| Crystal | Symmetry | Case | Method | Remark | Result |
|---|---|---|---|---|---|
| RhAl | Pm-3m | dissolved Cu, rich limits set by the pure elements or spontaneous vacancies, ignoring other compounds | optB86b-vdW on r²SCAN geometries | the same calculation in r2SCAN missed its lab check; this route is in doubt | equilibrium activation energy Q for diffusion via Rh vacancies in the Rh-rich limit, measured from its lowest-energy site 7.56 eV; Al-rich equilibrium activation enthalpy of diffusion via V_Rh, with its most stable site as the zero of energy 3.22 eV |
| rhodium monosilicide | No. 62 | solute Ag atoms, chemical potentials bounded by the elemental phases or spontaneous vacancy formation, competing compounds not considered | optB86b-vdW on r²SCAN geometries | the same calculation in r2SCAN missed its lab check; this route is in doubt | equilibrium activation energy Q for diffusion via Rh vacancies in the Rh-rich limit, measured from its lowest-energy site 5.81 eV; Si-rich equilibrium activation enthalpy of diffusion via V_Rh, with its most stable site as the zero of energy 3.82 eV |